mBEEF run on Al₄NP₂Sb (P3m1), on the lattice of Ga4NP2Sb finished: average DOS within approximately ±0.2 eV of the Fermi level = 0.072 states/eV per atom